A Si atom (in H7NSi3; bonded to 2 H and N, and to Si and Ti of the surface) of reacted trisilylamine (split into H8NSi3 (on Si and Ti) and H (on Si and Ti)) on bare C54-TiSi2(001) (coverage 0.64 per nm²) was studied in r²SCAN+rVV10 (remark: the thin slab distorts; the surface is metastable, as it has a lower form; other products may be lower), where its shortest Si–H bond length equals 1.49 Å, its largest bonded Si–H distance equals 1.57 Å, its d_Si-N equals 1.76 Å, its Si–Si bond distance to the substrate surface equals 2.32 Å, its length of the Si-Ti bond to the substrate equals 2.72 Å and its height z (z = 0 at the top heavy atom of the adsorbate-free surface) equals 1.8 Å.

Within r²SCAN+rVV10, a Si atom (in SiH3; bonded to 3 H, and to Co of the surface) of reacted SiH4 (split into SiH3 (on Co) and H (on Co and Si)) on bare CoSi2(111), ending in a Si-Co-Si trilayer (coverage 0.91 per nm²) (remark: other products may be lower) is found to have a shortest Si–H bond length of 1.49 Å, a largest bonded Si–H distance of 1.50 Å, a length of the Si-Co bond to the substrate of 2.36 Å and a height z (z = 0 at the top heavy atom of the adsorbate-free surface) of 1.9 Å.

Within r²SCAN+rVV10, a Si atom (in ClH2Si; bonded to 2 H and Cl, and to 3 Cu of the surface) of the adsorbed product of the step SiH2Cl2 → SiH2Cl* + Cl* on clean Cu(111) (surface coverage 1.14 nm⁻²) (remark: the product may have lower forms) is found to have a shortest Si–H bond length of 1.48 Å, a largest bonded Si–H distance of 1.59 Å, a d_Si-Cl of 2.12 Å, a smallest r(Si–Cu) to a substrate atom of 2.28 Å, a distance from Si to the farthest surface Cu atom bonded to it of 2.73 Å and a height z (z = 0 at the top heavy atom of the adsorbate-free surface) of 2.0 Å.

Within r²SCAN+rVV10, a Si atom (bonded to 3 H and Si, and to N of the surface) of intact adsorbed Si2H6 on bare TiN(100) (coverage 0.86 per nm²) is found to have a shortest Si–H bond length of 1.53 Å, a largest bonded Si–H distance of 1.67 Å, a silicon–silicon bond length of 2.34 Å, a length of the Si-N bond to the substrate of 1.75 Å and a height z (z = 0 at the top heavy atom of the adsorbate-free surface) of 1.8 Å.

Within r²SCAN+rVV10, a Si atom (in H3O3Si; bonded to 2 H and O, and to O of the surface) of the adsorbed product of the step O-SiH3* + O3 → O-SiH2(OOOH)* (earlier: SiH3(NiPr2) binds at O-H and loses NiPr2 as HNiPr2) on α-cristobalite SiO2(101) with 4.9 Q³ silanols/nm² (surface coverage 0.61 nm⁻²) (remark: the product may have lower forms) is found to have a shortest Si–H bond length of 1.47 Å, a largest bonded Si–H distance of 1.48 Å, a d_Si-O of 1.67 Å, a length of the Si-O bond to the substrate of 1.63 Å and a height z (z = 0 at the top heavy atom of the adsorbate-free surface) of 1.2 Å.

Within r²SCAN+rVV10, a Si atom (in H8NSi3; bonded to 3 H and N; one of 2 alike) of reacted trisilylamine (split into H8NSi3 (on O) and H (on Ga)) on amorphous InGaZnO4 surface at a coverage of 6.9 OH per nm² (surface coverage 0.86 nm⁻²) (remark: one small patch, and a learned potential made the glass; the surface is metastable, as it has a lower form; other products may be lower) is found to have a shortest Si–H bond length of 1.48 Å, a largest bonded Si–H distance of 1.49 Å, a d_Si-N of 1.74 Å and a height z (z = 0 at the top heavy atom of the adsorbate-free surface) of 2.0 Å.

Within r²SCAN+rVV10, a Si atom (in H7NSi3; bonded to 2 H and N, and to Si and Ni of the surface) of reacted trisilylamine (split into H7NSi3 (on Ni and Si), H (on Si) and H (on Ni)) on clean NiSi(010) surface (indexed in Pnma with b as the shortest axis) (surface coverage 0.89 nm⁻²) (remark: the thin slab distorts; the surface is metastable, as it has a lower form; other products may be lower) is found to have a shortest Si–H bond length of 1.49 Å, a largest bonded Si–H distance of 1.61 Å, a d_Si-N of 1.84 Å, a Si–Si bond distance to the substrate surface of 2.37 Å, a length of the Si-Ni bond to the substrate of 2.54 Å and a height z (z = 0 at the top heavy atom of the adsorbate-free surface) of 1.7 Å.

Within r²SCAN+rVV10, a Si atom (bonded to 2 H and 2 N, and to O of the surface) of intact adsorbed SiH2(NHtBu)2 on HfO2(-111) (monoclinic, hydroxylated, 2.3 terminal OH nm⁻² + 2.3 bridging OH nm⁻²) (surface coverage 0.76 nm⁻²) is found to have a shortest Si–H bond length of 1.47 Å, a largest bonded Si–H distance of 1.50 Å, a shortest Si–N bond length of 1.89 Å, a largest bonded Si–N distance of 1.98 Å, a length of the Si-O bond to the substrate of 1.73 Å and a height z (z = 0 at the top heavy atom of the adsorbate-free surface) of 0.7 Å.

Within r²SCAN+rVV10, a Si atom (in ClH2Si; bonded to 2 H and Cl, and to Al of the surface) of reacted SiH2Cl2 (split into ClH2Si (on Al) and Cl (on Al)) on clean Al(111) (surface coverage 0.91 nm⁻²) (remark: other products may be lower) is found to have a shortest Si–H bond length of 1.48 Å, a largest bonded Si–H distance of 1.49 Å, a d_Si-Cl of 2.23 Å, a length of the Si-Al bond to the substrate of 2.48 Å and a height z (z = 0 at the top heavy atom of the adsorbate-free surface) of 2.6 Å.

A Si atom (in SiH3; bonded to 3 H, and to Si of the surface) of reacted SiH4 (split into SiH3 (on Si) and H (on Si)) on clean Si(100)-p(2×2) with buckled dimers (surface coverage 0.85 nm⁻²) was studied in r²SCAN+rVV10 (remark: other products may be lower), where its shortest Si–H bond length equals 1.48 Å, its largest bonded Si–H distance equals 1.49 Å, its Si–Si bond distance to the substrate surface equals 2.34 Å and its height z (z = 0 at the top heavy atom of the adsorbate-free surface) equals 1.9 Å.

Within r²SCAN+rVV10, a Si atom (bonded to 3 H and N) of intact adsorbed SiH3(NiPr2) on non-crystalline Al2O3 carrying 7.2 fluorine atoms per nm² of surface (surface coverage 0.90 nm⁻²) (remark: one small patch, and a learned potential made the glass; the surface is metastable, as it has a lower form; a bond of the surface opens) is found to have a shortest Si–H bond length of 1.47 Å, a largest bonded Si–H distance of 1.48 Å, a d_Si-N of 1.81 Å and a height z (z = 0 at the top heavy atom of the adsorbate-free surface) of 0.7 Å.

A Si atom (in SiH3; bonded to 3 H, and to O of the surface) of reacted trisilylamine (split into SiH3 (on O) and H6NSi2 (on Zr)) on bare monoclinic ZrO2(-111) (coverage 0.75 per nm²) was studied in r²SCAN+rVV10 (remark: other products may be lower), where its shortest Si–H bond length equals 1.48 Å, its largest bonded Si–H distance equals 1.49 Å, its length of the Si-O bond to the substrate equals 1.64 Å and its height z (z = 0 at the top heavy atom of the adsorbate-free surface) equals 1.5 Å.